Calculated properties

Within DD-PBE0 on HSE06 geometries, a La–La defect pair (La(Hf)–La(Hf)) in ferroelectric orthorhombic HfO₂ (charge -1, spin 1/2, about C1 symmetry, nucleus: Hf with 7 O at 1.99 to 2.23 Å, 2.2 Å from the atom with the most spin) (remark: this charge is never the stable one; the defect's images may have set the spin's place; the electron may be partly the host's own; the isotropic part lacks core polarization) is found to have an A_iso(¹⁷⁷Hf) of -23.1 MHz and a ¹⁷⁷Hf anisotropic hyperfine parameter b (A∥ = a + 2b) of -0.75 MHz.